Simulation summary

amorphous InGaZnO4, Zn atom (with a share of the trapped electrons; neighbours O at 2.08, 2.15, 2.22 and 2.23 Å; nearest metal In at 2.56 Å; 4.61 Å from the defect) at interstitial H (charge -1; as a hydroxyl; nearest metals Ga at 2.3 Å, In at 2.4 Å, Ga at 2.4 Å, Ga at 2.6 Å and In at 3.0 Å) by r²SCAN ΔSCF (remark: not checked against measurements; a learned potential made the glass; metals trap two of the electrons, and in HSE06 such forms are almost never as stable as charge +1; includes a lasting rearrangement of the glass; without the cell's charged background, about 0.2 eV higher per unit of positive charge) -> Zn 2p BE shift vs. mean Zn BE of the defect-free film 0.09 eV
a-SiO2 functionalized with OH at 4.1 groups/nm², C atom (in a molecule with no bond to the surface; bonded to 3 H and O; one of 3 alike) of intact adsorbed SiPh(OMe)3, coverage = 0.69/nm2 by HSE06 ΔSCF on r²SCAN+rVV10 geometries (remark: its lab check passed, but had no case like this; one small patch, and a learned potential made the glass; the surface is metastable, as it has a lower form) -> C 1s core-electron binding energy (CEBE) from the adsorbate-free substrate's vacuum level on a scale anchored to one measured line 292.23 eV
substrate-free HfO2 film 8 cation layers thick, cut parallel to the (100) plane of the tetragonal P42/nmc crystal, Miller indices referred to a 3.6 × 3.6 × 5.2 Å cell, 3 NH3 adsorbed per 37 Å² surface cell on each side by r²SCAN+rVV10 (remark: not checked against measurements; some molecules are loosely bound and turn easily; sensitive to the arrangement of H) -> average bond length in cation layer 7 from the surface with the higher vacuum level 2.153 angstrom, average bond length in cation layer 8 from the surface with the higher vacuum level 2.120 angstrom